First-principles data

At the HSE06 hybrid DFT level, NaLiCoS2 [P3m1] shows a ΔHf of -1.16 eV atom⁻¹.